Calculated properties

With the study of adsorption in HSE06+D4 (starting from r2SCAN+rVV10's structures), we obtain for the (011) surface plane of Cu2ReCl6 (P21/c) (slab: large) an adsorption energy of CO by HSE06+D4 of -0.83 eV.
Calculations on the (001) surface plane of Cu2Zn3SiS6 (C2) (slab: large) with the study of adsorption in HSE06+D4 (starting from r2SCAN's structures) yield an adsorption energy of CO by HSE06+D4 of -0.73 eV.
Calculations on the (110) surface of WFeGe (F-43m) (slab: large) with the study of adsorption in HSE06+D4 (starting from r2SCAN+rVV10's structures) yield an adsorption energy of CO by HSE06+D4 of -2.81 eV.
With the study of adsorption in HSE06+D4 (starting from r2SCAN's structures), we obtain for the (0001) surface plane of Y3Pt8Al19 (P63/mmc) an adsorption energy of CO by HSE06+D4 of -1.05 eV.
With the study of adsorption in HSE06+D4 (starting from r2SCAN's structures), we obtain for the (001) surface plane of HfTa2Au (P4/nmm) an adsorption energy of CO by HSE06+D4 of -0.96 eV.
Calculations on the (100) surface of Cu2WO4 (C2) with the study of adsorption in HSE06+D4 (starting from r2SCAN's structures) yield an adsorption energy of CO by HSE06+D4 of -1.23 eV, an adsorption energy of H2O by HSE06+D4 of -0.64 eV and an adsorption energy of CO less that of H2O by HSE06+D4 of -0.59 eV.
With the study of adsorption in HSE06+D4 (starting from r2SCAN+rVV10's structures), we obtain for the (100) surface plane of CsCuHfSe3 (Pnma) an adsorption energy of CO by HSE06+D4 of -0.21 eV.
Calculations on the (10-10) surface of Ba3Nb2VO9 (P63mc) with the study of adsorption in HSE06+D4 (starting from r2SCAN's structures) yield an adsorption energy of CO by HSE06+D4 of -1.15 eV.
With the study of adsorption in HSE06+D4 (starting from r2SCAN+rVV10's structures), we obtain for the (100) surface plane of CuBeGaSe3 (P21) (slab: large) an adsorption energy of CO by HSE06+D4 of -0.70 eV.
With the study of adsorption in HSE06+D4 (starting from r2SCAN's structures), we obtain for the (010) surface plane of InGa3O6 (P-1) an adsorption energy of CO by HSE06+D4 of -0.33 eV.
Calculations on the (110) surface plane of BeZnP4 (P43) with the study of adsorption in HSE06+D4 (starting from r2SCAN's structures) yield an adsorption energy of CO by HSE06+D4 of -0.97 eV.
With the study of adsorption in HSE06+D4 (starting from r2SCAN's structures), we obtain for the (001) surface plane of Ta2Ru8Al7Ge (Amm2) (remark: on one of two sides that nearly tie) an adsorption energy of CO by HSE06+D4 of -0.87 eV and an adsorption energy of H less that of CO by HSE06+D4 of 0.28 eV.